Sc2InN3 (Immm), (001) surface, 19.4 Å film
functional: GGA-PBE
surface energy: 2.51 J/m2

InBP2 (R3m), (11-20) surface, 5.5 Å film
functional: PW91
remark: doubtful: it includes the strain energy of another functional's geometry
surface energy: 0.09 J/m2

HfZrC (100) (Pmn2₁), thickness t = 6.6 Å
functional: DFT-LDA
surface energy: 2.76 J/m2

Au₂O₃ (010) (Fdd2), thickness t = 6.5 Å
functional: PW91
surface energy: 1.22 J/m2